First-principles data

[r2SCAN+U] NbFe3Sr3Si2O14 [No. 150]: energy above the convex hull = 13 meV/atom, density = 4.33 g/cm^3